| crystal | space group | system | method | remark | ionization energy [eV] | measured |
|---|---|---|---|---|---|---|
| ordered PbI<sub>1.75</sub>Br<sub>0.25</sub> | - | two-dimensional structure | LDA | - | 6.45 | - |
| Pt<sub>4</sub>SeS<sub>3</sub>Te<sub>4</sub> | - | two-dimensional structure | r2SCAN | doubtful | 6.39 | - |
| AgNO2 | Imm2 | sheet, 1 layer | r2SCAN+D3(BJ) | - | 6.46 | - |
| MoW3Te8 | - | sheet | PBEsol | - | 4.79 | - |
| ordered Ga<sub>0.5</sub>Al<sub>0.5</sub>P | Pmc2<sub>1</sub>, No. 26 | (010) facet, 13.3 Å film | revPBE+D3(BJ) | - | 5.40 | - |
| Ga2TeSe | P63mc | sheet, 2 layers | r2SCAN+D3(BJ) | doubtful | 5.03 | - |
| TlSe | I4/mcm, No. 140 | (101) facet, 5.2 Å film | HSE03 | doubtful: the cells may differ in a second way, such as a distortion that only some of them made, so their differences needn't come from the stated change | 5.32 | - |
| GaAs | - | (110) facet, 12.1 Å film | rev-vdW-DF2 | - | 5.05 | ionisation energy 5.56 eV ((110) face) |
| Cd<sub>2</sub>AsCl | P3m1, No. 156 | (11-20) facet, 6.6 Å film | PBE+D3 | - | 5.23 | - |
| AlBN2 | - | (11-20) film, about 7 Å thick ({110} on the underlying cubic axes), with Sc for the outermost Al | LDA | - | 3.41 | - |
| beta-NaS | - | (11-20) facet, 11.3 Å film | PBEsol | - | 4.16 | - |
| ordered SnSe<sub>1.25</sub>S<sub>0.75</sub> | Cm, No. 8 | two-dimensional structure, 1 layer | r2SCAN+D3(BJ)-ATM | doubtful | 6.43 | - |